Simulation summary

At the RPBE//rev-vdW-DF2 level, SiH₃I* -> SiH₃* + I* on δ-Ni₂Si(100) with Ni termination, in the b < a < c setting (remark: it probably has a faster way to split) shows an intrinsic activation energy of the surface step, from the adsorbed reactant of 0.34 eV and an E_a,app (from the gas-phase reactant) of -1.04 eV.
According to optB88-vdW//rev-vdW-DF2, the reaction CH2CCHCCH2* → CH2CCHCCH* + H* on Al/Rh-terminated RhAl(110) (remark: the same calculation in rev-vdW-DF2 missed its lab check; the barrier may be far too high, as the path may not begin at the reactant's lowest pose) has an intrinsic activation energy of the surface step, from the adsorbed reactant of 1.02 eV.
At the r²SCAN+rVV10//rev-vdW-DF2 level, the surface reaction BHCl_ads → BH_ads + Cl_ads on single-crystal W(110) (remark: the same calculation in rev-vdW-DF2 missed its lab check) shows an intrinsic activation energy of the surface step, from the adsorbed reactant of 0.39 eV.
At the RPBE//rev-vdW-DF2 level, Ti(CH₃)(a) → Ti(a) + CH₃(a) on the TiN(100) surface terminated by both N and Ti shows an intrinsic activation energy of the surface step, from the adsorbed reactant of 1.09 eV.
At the RPBE//rev-vdW-DF2 level, CH₃CHCHC* → CH₃CCHC* + H* on the Ni/Si-terminated NiSi(010) surface (lattice parameters b < a < c) shows an intrinsic activation energy of the surface step, from the adsorbed reactant of 1.40 eV.
According to optB88-vdW//rev-vdW-DF2, the dissociation of adsorbed SiBr₃CH₃ into adsorbed SiBr₃ and CH₃ on the Si-terminated TaSi₂(101̄2) surface (remark: the same calculation in rev-vdW-DF2 missed its lab check; only an estimate, as no saddle converged; further bonds break past the saddle) has an intrinsic activation energy of the surface step, from the adsorbed reactant of 1.51 eV and an E_a,app (from the gas-phase reactant) of 0.87 eV.
At the rev-vdW-DF2 level, the reaction Al(iPr-amd)I2* → AlI2* + iPr-amd* on Al-terminated θ-CuAl2(001) (iPr-amd: N,N'-diisopropylacetamidinate) (remark: this method missed its lab check; the saddle has no imaginary mode on a rigid slab; the surface itself rearranges; further bonds break past the saddle) shows an intrinsic activation energy of the surface step, from the adsorbed reactant of 1.24 eV and an E_a,app (from the gas-phase reactant) of -0.15 eV.
At the rev-vdW-DF2 level, SiF₃N(CH₃)₂* → SiF₂N(CH₃)₂* + F* on the Si-terminated C54-TiSi₂(111) surface (remark: this method missed its lab check; the saddle is mainly another motion than the bond's breaking) shows an intrinsic activation energy of the surface step, from the adsorbed reactant of 0.73 eV and an E_a,app (from the gas-phase reactant) of 0.22 eV.
According to RPBE//rev-vdW-DF2, the reaction Al(CH3)(Cp)* → Al(Cp)* + CH3* on Al-terminated γ-TiAl(110) has an intrinsic activation energy of the surface step, from the adsorbed reactant of 0.04 eV.
At the r²SCAN+rVV10//rev-vdW-DF2 level, *Al(C₂H₅)Cl → *Al(C₂H₅) + *Cl on RuAl(100) (Al-terminated) (remark: the same calculation in rev-vdW-DF2 missed its lab check) shows an intrinsic activation energy of the surface step, from the adsorbed reactant of 0.73 eV.
According to r²SCAN+rVV10//rev-vdW-DF2, the reaction MoH2Cp2* → MoH2(cyclo[CCHCHCHCH])(Cp)* + H* on Mo/N-terminated β-Mo2N(001) (remark: the same calculation in rev-vdW-DF2 missed its lab check; it probably has a faster way to split) has an intrinsic activation energy of the surface step, from the adsorbed reactant of 0.53 eV and an E_a,app (from the gas-phase reactant) of -3.72 eV.
According to r²SCAN+rVV10//rev-vdW-DF2, Rh(cyclo-CH₂CHCHCHCHCH)* → Rh* + cyclo-CH₂CHCHCHCHCH* on Rh(111) (remark: the same calculation in rev-vdW-DF2 missed its lab check; DFT didn't follow the whole path; the slab's lower magnetic state isn't used) has an intrinsic activation energy of the surface step, from the adsorbed reactant of 0.88 eV.
At the r²SCAN+rVV10//rev-vdW-DF2 level, SiH loss from the ring (cyclo[CH(SiH)CHCHCHCH]* → (Cp)* + SiH*) on the Si-terminated (011) face of IrSi with axes b < a < c (remark: the same calculation in rev-vdW-DF2 missed its lab check; the saddle has no imaginary mode on a rigid slab) shows an intrinsic activation energy of the surface step, from the adsorbed reactant of 0.45 eV.
At the r²SCAN+rVV10//rev-vdW-DF2 level, CO₂* dissociation to CO* + O* on the CoSi₂(110) surface exposing both Co and Si (remark: the same calculation in rev-vdW-DF2 missed its lab check) shows an intrinsic activation energy of the surface step, from the adsorbed reactant of 0.59 eV and an E_a,app (from the gas-phase reactant) of -0.38 eV.
At the optB88-vdW//rev-vdW-DF2 level, the reaction HCN* → CH* + N* on Si-terminated tetragonal MoSi2(112) (remark: the same calculation in rev-vdW-DF2 missed its lab check; the surface itself rearranges) shows an intrinsic activation energy of the surface step, from the adsorbed reactant of 1.02 eV and an E_a,app (from the gas-phase reactant) of -0.58 eV.
At the r²SCAN+rVV10//rev-vdW-DF2 level, Ni(CO)* → Ni* + CO* on the Ni(111) surface (remark: the same calculation in rev-vdW-DF2 missed its lab check; the saddle has no imaginary mode on a rigid slab) shows an intrinsic activation energy of the surface step, from the adsorbed reactant of 0.16 eV.